ThHf3Pd12 (P-3m1, no. 164) by PBEsol => volume 16.1 Å³/atom